Calculated properties

With DFT (PBEsol), we obtain for NaTlFe2O4 (C2) a formation energy of -1.1 eV per atom.
With DFT (r2SCAN), we obtain for LiTaSe3 (R3c) an electron effective mass of 0.45 electron masses.
Calculations on LuTaSe4 (P2/c, monoclinic) with MACE-MPA-0 (machine-learned potential) yield a bulk modulus of 53 GPa.
Calculations on Sr2Ca2IBr7 (Cm, monoclinic) with MACE-MPA-0+D3(BJ) (machine-learned potential) yield a bulk modulus of 14 GPa.
Calculations on inverse perovskite Sc3InN with DFT (PBEsol) (remark: without LO-TO splitting) yield a highest zone-center phonon of 489 cm⁻¹.
Calculations on InGaAlP3 (P6_3mc, hexagonal) with DFT (r2SCAN) yield a hole mass (harmonic mean over directions) of 0.327 m_e.
With DFT-LDA, we obtain for CaZn2As2 (P-3m1, trigonal) (-2% biaxial strain in the (0001) plane) a hole mass (harmonic mean over directions) of 0.142 m_e.
Calculations on TaNbCN (R3m, rhombohedral) with hybrid DFT (HSE06) yield a computed band gap of 0.0 eV.
Calculations on Sr2Au3Si (Pmm2) with DFT (r2SCAN) yield a volume of 25 Å³ per atom.
Calculations on FrTl2NbSe2S2 (Fmm2, orthorhombic) with mBEEF yield an electron effective mass of 0.85 electron masses.
With hybrid DFT (HSE06), we obtain for Ag2InAlS2Se2 (P1, triclinic) a computed band gap of 1.9 eV.
Calculations on B27 titanium monosilicide with DFT (PBEsol) yield a computed band gap of 0.0 eV. In the lab, it shows a band gap of 0 eV (metallic, no gap).
Calculations on In2TeSe (Cm, monoclinic) with rVV10 yield a highest zone-centre vibration of the computed cell of 199.5 cm⁻¹ and an energy of mixing from InSe and InTe in the R3m structure of 7.834 meV/atom.
Calculations on RbNa2CuO2 (I4mm, tetragonal) with DFT (PBEsol) yield a static dielectric constant of 10.
With PET-OMAD-S (machine-learned potential), we obtain for AuCu4InSn2 (Pmm2, orthorhombic) a highest zone-centre vibration of the computed cell of 251.1 cm⁻¹.
With DFT (PBEsol), we obtain for Gd4P3Sb (Cmmm) a formation energy of -1.5 eV per atom.